Calculated properties

At the LDA level, the (100) surface of MoGeSi (P4/nmm) (3.4 Å film) (remark: doubtful: it includes the strain energy of another functional's geometry) shows a surface formation energy of 2.21 J/m².

At the HSE06 level, the (001) surface plane of Sr2PtI (P21/m) (9.0 Å thick film) (remark: doubtful: it includes the strain energy of another functional's geometry) shows a surface formation energy of 0.14 J/m².